First-principles data

compound, space group, case, theory, remark, ΔEf [eV per atom]
LiLaPt2Al2, "P-3m1, trigonal", -, LDA, doubtful: it includes the strain energy of another functional's geometry, -0.9
Ba2SrWS6, C2/m, -, HSE06, -, -1.4
MoNi7, Fm-3m, -, r²SCAN, doubtful: it includes the strain energy of another functional's geometry, 0.1
Ta2Nb4As3Bi3, "Cm, monoclinic", -, SOGGA, doubtful: it includes the strain energy of another functional's geometry, -0.2
V2Pd3Pt3, Fmmm, -, HSE06, -, -0.6
Ti5In3, "P63/mcm, hexagonal", -, PBEsol, -, -0.1
TiZr3Co4, Pmmm, -, PBEsol, -, -0.3
NiCuZn2Se4, "I-42m, tetragonal", -, PBEsol, -, -0.3
BaAgCuSe2, "Cmme, orthorhombic", -, PBEsol, -, -0.8
SnAl2GeP4, "Amm2, orthorhombic", Amm2 atomic arrangement with 100% mixed pairs, LDA, doubtful: it includes the strain energy of another functional's geometry, -0.2
Ti2BAs, "Cmcm, orthorhombic", -, PBEsol, -, -0.8
HfVS3Te, "P3m1, trigonal", -, PET-OMat-S (machine-learned potential), doubtful: it includes the strain energy of another functional's geometry, -1.1
Sr6TaS8, "Fm-3m, cubic", -, PBEsol, -, -1.9
FeNiZn4Cd2, P4/mmm, -, MACE-MPA-0 (machine-learned potential), -, 0.1
Ag5Cu2Au, Amm2, -, PBEsol, -, 0.0
K5HF4, R-3m, -, vdW-DF, doubtful: it includes the strain energy of another functional's geometry, -2.5
Mo2CoAg, "Pmm2, orthorhombic", -, optB88-vdW, doubtful: it includes the strain energy of another functional's geometry, 0.4
GdRu2GeSi, "I4mm, tetragonal", -, SevenNet-0 (machine-learned potential), -, -0.8
Ba5Sr3Ca2Zn2, "I4mm, tetragonal", I4mm atomic arrangement with 47% mixed pairs, HSE06, doubtful: it includes the strain energy of another functional's geometry, 0.0
YZr2Co2, "I4/mmm, tetragonal", -, MACE-MPA-0 (machine-learned potential), -, -0.2
FePt2Ag, "P4/mmm, tetragonal", -, LDA, doubtful: it includes the strain energy of another functional's geometry, -0.1
ZrSn3Se8, "Cm, monoclinic", -, r2SCAN+D3(BJ), -, -0.7
Ta3Nb2CN4, "P3m1, trigonal", -, r2SCAN+SOC, -, -1.1
CdHg2S2Se, Cmc21, -, revTPSS, doubtful: it includes the strain energy of another functional's geometry, -0.2